DFT results

| Formula | Case | Method | Remark | Result |
|---|---|---|---|---|
| amorphous In-Ga-Zn oxide (In:Ga:Zn = 1:3:2) | nearest metal to an H on metal at an O vacancy holding one H (charge +1) | LAK on r2SCAN geometries | such values missed their lab check; a learned potential made the glass | mean absolute ⁷¹Ga quadrupolar coupling constant C_Q over 14 sites where that atom is Ga 18.1 MHz; absolute ⁷¹Ga C_Q (lowest of 14 sites where that metal is Ga) 8.0 MHz; max abs(C_Q) of ⁷¹Ga for 14 sites with Ga as that atom 26.7 MHz; 1σ dispersion of the absolute quadrupole coupling constant C_Q of gallium-71 over 14 sites occupied by gallium 5.2 MHz; size of the quadrupole coupling C_Q of ⁷¹Ga (mean over the 10 sites where it's bonded to 3 O and 1 H) 18.1 MHz; size of the quadrupole coupling C_Q of ⁷¹Ga (mean over the 4 sites where it's bonded to 4 O and 1 H) 18.4 MHz |
| amorphous In-Ga-Zn oxide (In:Ga:Zn = 3:2:1) | metal atom (of those within 4 Å) whose 1s level changes most at interstitial H (charge +1) | r2SCAN | such values missed their lab check; a learned potential made the glass | mean absolute ⁷¹Ga quadrupolar coupling constant C_Q over 4 sites where that atom is Ga 19.2 MHz; absolute ⁷¹Ga C_Q (lowest of 4 sites where that metal is Ga) 14.0 MHz; max abs(C_Q) of ⁷¹Ga for 4 sites with Ga as that atom 28.8 MHz; 1σ dispersion of the absolute quadrupole coupling constant C_Q of gallium-71 over 4 sites occupied by gallium 6.6 MHz |
| InGaZnO4 quenched into the amorphous state at 3 K ps⁻¹ | nearest metal to an H on metal at an O vacancy holding two H (charge +2) | LAK on r2SCAN geometries | such values missed their lab check; a learned potential made the glass; some sites include a lasting rearrangement of the glass | mean absolute ⁷¹Ga quadrupolar coupling constant C_Q over 5 sites where that atom is Ga 14.9 MHz; absolute ⁷¹Ga C_Q (lowest of 5 sites where that metal is Ga) 7.6 MHz; max abs(C_Q) of ⁷¹Ga for 5 sites with Ga as that atom 24.4 MHz; 1σ dispersion of the absolute quadrupole coupling constant C_Q of gallium-71 over 5 sites occupied by gallium 6.0 MHz |
| amorphous In-Ga-Zn oxide (In:Ga:Zn = 5:1:6) | metal with a share of the trapped electrons at an O vacancy (charge 0) | r2SCAN | such values missed their lab check; a learned potential made the glass; some sites may ionize in a larger cell; some sites include a lasting rearrangement of the glass | mean absolute ⁷¹Ga quadrupolar coupling constant C_Q over 6 sites where that atom is Ga 14.5 MHz; absolute ⁷¹Ga C_Q (lowest of 6 sites where that metal is Ga) 10.2 MHz; max abs(C_Q) of ⁷¹Ga for 6 sites with Ga as that atom 21.9 MHz; 1σ dispersion of the absolute quadrupole coupling constant C_Q of gallium-71 over 6 sites occupied by gallium 4.1 MHz |
| amorphous In-Ga oxide (In:Ga = 1:5) | metal with a share of the trapped electrons at an O vacancy (charge 0) | r2SCAN | such values missed their lab check; a learned potential made the glass; some sites include a lasting rearrangement of the glass | mean absolute ⁷¹Ga quadrupolar coupling constant C_Q over 12 sites where that atom is Ga 22.4 MHz; absolute ⁷¹Ga C_Q (lowest of 12 sites where that metal is Ga) 9.2 MHz; max abs(C_Q) of ⁷¹Ga for 12 sites with Ga as that atom 34.0 MHz; 1σ dispersion of the absolute quadrupole coupling constant C_Q of gallium-71 over 12 sites occupied by gallium 7.9 MHz; size of the quadrupole coupling C_Q of ⁷¹Ga (mean over the 8 sites where it's bonded to 3 O) 23.2 MHz; size of the quadrupole coupling C_Q of ⁷¹Ga (mean over the 4 sites where it's bonded to 4 O) 20.8 MHz |
| amorphous indium gallium zinc oxide with an atomic ratio of In:Ga:Zn = 2:1:1 | nearest metal to an H on metal at an O vacancy holding one H (charge +1) | LAK on r2SCAN geometries | such values missed their lab check; a learned potential made the glass | mean absolute ⁷¹Ga quadrupolar coupling constant C_Q over 7 sites where that atom is Ga 18.3 MHz; absolute ⁷¹Ga C_Q (lowest of 7 sites where that metal is Ga) 6.0 MHz; max abs(C_Q) of ⁷¹Ga for 7 sites with Ga as that atom 27.0 MHz; 1σ dispersion of the absolute quadrupole coupling constant C_Q of gallium-71 over 7 sites occupied by gallium 7.0 MHz |
| a-GaZnO (Ga:Zn = 1:2) | metal with a share of the trapped electrons at an O vacancy holding one H (charge -1; with two electrons trapped on metals) | r2SCAN | such values missed their lab check; a learned potential made the glass; some sites include a lasting rearrangement of the glass; most sites are probably less stable than at charge +1 | mean absolute ⁷¹Ga quadrupolar coupling constant C_Q over 4 sites where that atom is Ga 25.4 MHz; absolute ⁷¹Ga C_Q (lowest of 4 sites where that metal is Ga) 19.5 MHz; max abs(C_Q) of ⁷¹Ga for 4 sites with Ga as that atom 32.5 MHz; 1σ dispersion of the absolute quadrupole coupling constant C_Q of gallium-71 over 4 sites occupied by gallium 5.4 MHz |
| amorphous indium gallium zinc oxide with an atomic ratio of In:Ga:Zn = 5:1:3 | nearest metal to an H on metal at an O vacancy holding one H (charge +1) | LAK on r2SCAN geometries | such values missed their lab check; a learned potential made the glass | mean absolute ⁷¹Ga quadrupolar coupling constant C_Q over 4 sites where that atom is Ga 17.0 MHz; absolute ⁷¹Ga C_Q (lowest of 4 sites where that metal is Ga) 6.7 MHz; max abs(C_Q) of ⁷¹Ga for 4 sites with Ga as that atom 22.1 MHz; 1σ dispersion of the absolute quadrupole coupling constant C_Q of gallium-71 over 4 sites occupied by gallium 7.0 MHz |
| amorphous In-Ga oxide (In:Ga = 2:1) | metal atom (of those within 4 Å) whose 1s level changes most at an O vacancy (charge +2) | HSE06 on r2SCAN geometries | such values missed their lab check; a learned potential made the glass; some sites aren't minima in HSE06; some sites include a lasting rearrangement of the glass | mean absolute ⁷¹Ga quadrupolar coupling constant C_Q over 4 sites where that atom is Ga 20.2 MHz; absolute ⁷¹Ga C_Q (lowest of 4 sites where that metal is Ga) 9.4 MHz; max abs(C_Q) of ⁷¹Ga for 4 sites with Ga as that atom 31.9 MHz; 1σ dispersion of the absolute quadrupole coupling constant C_Q of gallium-71 over 4 sites occupied by gallium 11.4 MHz |
| amorphous indium gallium zinc oxide with an atomic ratio of In:Ga:Zn = 2:2:1 | metal with a share of the trapped electrons at interstitial H (charge -1; with two electrons trapped on metals) | HSE06 on r2SCAN geometries | such values missed their lab check; a learned potential made the glass; some sites may ionize in a larger cell; some sites aren't minima in HSE06; some sites include a lasting rearrangement of the glass; most sites are probably less stable than at charge +1 | max abs(C_Q) of ⁷¹Ga for 10 sites with Ga as that atom 34.9 MHz; 1σ dispersion of the absolute quadrupole coupling constant C_Q of gallium-71 over 10 sites occupied by gallium 6.4 MHz |
| amorphous indium gallium zinc oxide with an atomic ratio of In:Ga:Zn = 2:1:2 | nearest metal to an H on metal at an O vacancy holding one H (charge +1) | r2SCAN | such values missed their lab check; a learned potential made the glass | mean absolute ⁷¹Ga quadrupolar coupling constant C_Q over 6 sites where that atom is Ga 16.0 MHz; absolute ⁷¹Ga C_Q (lowest of 6 sites where that metal is Ga) 7.0 MHz; max abs(C_Q) of ⁷¹Ga for 6 sites with Ga as that atom 26.0 MHz; 1σ dispersion of the absolute quadrupole coupling constant C_Q of gallium-71 over 6 sites occupied by gallium 6.5 MHz |
| a-InGaO (In:Ga = 1:2) | metal atom (of those within 4 Å) whose 1s level changes most at an O vacancy (charge +2) | r2SCAN | such values missed their lab check; a learned potential made the glass; some sites include a lasting rearrangement of the glass | mean absolute ⁷¹Ga quadrupolar coupling constant C_Q over 6 sites where that atom is Ga 27.9 MHz; absolute ⁷¹Ga C_Q (lowest of 6 sites where that metal is Ga) 10.9 MHz; max abs(C_Q) of ⁷¹Ga for 6 sites with Ga as that atom 61.1 MHz; 1σ dispersion of the absolute quadrupole coupling constant C_Q of gallium-71 over 6 sites occupied by gallium 17.7 MHz |
| amorphous indium gallium zinc oxide with an atomic ratio of In:Ga:Zn = 2:3:1 | metal with a share of the trapped electrons at an O vacancy holding one H (charge -1; with two electrons trapped on metals) | r2SCAN | such values missed their lab check; a learned potential made the glass; most sites may ionize in a larger cell; most sites are probably less stable than at charge +1 | mean absolute ⁷¹Ga quadrupolar coupling constant C_Q over 5 sites where that atom is Ga 22.3 MHz; absolute ⁷¹Ga C_Q (lowest of 5 sites where that metal is Ga) 16.2 MHz; max abs(C_Q) of ⁷¹Ga for 5 sites with Ga as that atom 28.0 MHz; 1σ dispersion of the absolute quadrupole coupling constant C_Q of gallium-71 over 5 sites occupied by gallium 5.1 MHz |
| a-InGaO (In:Ga = 1:1) | nearest metal to an H on metal at an O vacancy holding one H (charge -1; with two electrons trapped on metals) | LAK on r2SCAN geometries | such values missed their lab check; a learned potential made the glass; some sites may ionize in a larger cell; most sites are probably less stable than at charge +1 | mean absolute ⁷¹Ga quadrupolar coupling constant C_Q over 7 sites where that atom is Ga 14.9 MHz; absolute ⁷¹Ga C_Q (lowest of 7 sites where that metal is Ga) 8.8 MHz; max abs(C_Q) of ⁷¹Ga for 7 sites with Ga as that atom 23.7 MHz; 1σ dispersion of the absolute quadrupole coupling constant C_Q of gallium-71 over 7 sites occupied by gallium 5.6 MHz |
| amorphous In-Ga-Zn oxide (In:Ga:Zn = 4:2:3) | metal with a share of the trapped electrons at interstitial H (charge -1; with two electrons trapped on metals) | r2SCAN | such values missed their lab check; a learned potential made the glass; some sites include a lasting rearrangement of the glass; most sites are probably less stable than at charge +1 | mean absolute ⁷¹Ga quadrupolar coupling constant C_Q over 4 sites where that atom is Ga 17.9 MHz; absolute ⁷¹Ga C_Q (lowest of 4 sites where that metal is Ga) 7.2 MHz; max abs(C_Q) of ⁷¹Ga for 4 sites with Ga as that atom 28.1 MHz; 1σ dispersion of the absolute quadrupole coupling constant C_Q of gallium-71 over 4 sites occupied by gallium 8.6 MHz |
| amorphous In-Ga-Zn oxide (In:Ga:Zn = 1:3:6) | nearest metal to an H on metal at an O vacancy holding two H (charge +2) | LAK on r2SCAN geometries | such values missed their lab check; a learned potential made the glass; some sites aren't minima in HSE06; some sites include a lasting rearrangement of the glass | mean absolute ⁷¹Ga quadrupolar coupling constant C_Q over 4 sites where that atom is Ga 19.4 MHz; absolute ⁷¹Ga C_Q (lowest of 4 sites where that metal is Ga) 11.0 MHz; max abs(C_Q) of ⁷¹Ga for 4 sites with Ga as that atom 26.6 MHz; 1σ dispersion of the absolute quadrupole coupling constant C_Q of gallium-71 over 4 sites occupied by gallium 6.4 MHz |
| am-Ga2O3 | metal with a share of the trapped electrons at interstitial H (charge -1; with two electrons trapped on metals) | r2SCAN | such values missed their lab check; a learned potential made the glass; most sites include a lasting rearrangement of the glass; most sites are probably less stable than at charge +1 | mean absolute ⁷¹Ga quadrupolar coupling constant C_Q over 29 sites where that atom is Ga 26.4 MHz; absolute ⁷¹Ga C_Q (lowest of 29 sites where that metal is Ga) 12.0 MHz; max abs(C_Q) of ⁷¹Ga for 29 sites with Ga as that atom 46.9 MHz; 1σ dispersion of the absolute quadrupole coupling constant C_Q of gallium-71 over 29 sites occupied by gallium 7.7 MHz; size of the quadrupole coupling C_Q of ⁷¹Ga (mean over the 20 sites where it's bonded to 3 O) 27.0 MHz; size of the quadrupole coupling C_Q of ⁷¹Ga (mean over the 8 sites where it's bonded to 4 O) 22.4 MHz |
| amorphous indium gallium zinc oxide with an atomic ratio of In:Ga:Zn = 1:4:1 | nearest metal to an H on metal at an O vacancy holding one H (charge -1; with two electrons trapped on metals) | r2SCAN | such values missed their lab check; a learned potential made the glass; some sites may ionize in a larger cell; some sites include a lasting rearrangement of the glass; most sites are probably less stable than at charge +1 | mean absolute ⁷¹Ga quadrupolar coupling constant C_Q over 6 sites where that atom is Ga 25.9 MHz; absolute ⁷¹Ga C_Q (lowest of 6 sites where that metal is Ga) 13.1 MHz; max abs(C_Q) of ⁷¹Ga for 6 sites with Ga as that atom 38.8 MHz; 1σ dispersion of the absolute quadrupole coupling constant C_Q of gallium-71 over 6 sites occupied by gallium 10.1 MHz; size of the quadrupole coupling C_Q of ⁷¹Ga (mean over the 3 sites where it's bonded to 3 O and 1 H) 26.7 MHz; size of the quadrupole coupling C_Q of ⁷¹Ga (mean over the 3 sites where it's bonded to 4 O and 1 H) 25.0 MHz |